DFT results

elementary step CCHCHCHC(C)CHC* → CCHC(C)CHCHCC* + H* on CN-covered Ru(0001) with 2.0 preadsorbed CN per nm², 1.02 nm² cell; rev-vdW-DF2 (remark: not checked against measurements); energy change of the surface reaction, each species adsorbed on its own: 0.46 eV